Computed values

Compound & Space group & Theory & Mean atomic volume [A^3/atom] \\
\hline
LaYO₃ & P6̄m2 & PBEsol & 20.2 \\